According to HSE06 ΔSCF on r2SCAN geometries, Zr on Mg's site in MgO in Fm-3m (charge +2, atom: Mg with 6 O at 2.04 to 2.17 Å, 3.1 Å from the defect) (remark: such values missed their lab check, which had only other elements; the frozen core may make Mg's shifts 10 to 20% too large) has a core-level Mg 2p binding-energy shift (relative to the perfect crystal) of 0.90 eV.